{"formula": "the reaction SiIOCH(CH3)2* → SiOCH(CH3)2* + I* on Si/Ti-terminated Ti5Si3(0001)", "xc": "rev-vdW-DF2", "remark": "the program warned about an electronic state", "dTS(Si-I), breaking bond [angstrom]": 3.35, "imaginary frequency of the transition state (magnitude, rigid slab) [1/cm]": 18, "Bader charge on the adsorbate in the transition state (net) [e]": -0.87, "ZPE(TS) − ZPE(reactant state) [eV]": -0.02}
{"formula": "the reaction SiIOC(CH3)(CHC(CH3)(O))* → SiOC(CH3)(CHC(CH3)(O))* + I* on Sc/Si-terminated ScSi(010) (axes c < a < b)", "xc": "rev-vdW-DF2", "dTS(Si-I), breaking bond [angstrom]": 3.16, "imaginary frequency of the transition state (magnitude, rigid slab) [1/cm]": 31, "Bader charge on the adsorbate in the transition state (net) [e]": -2.07, "ZPE(TS) − ZPE(reactant state) [eV]": -0.01}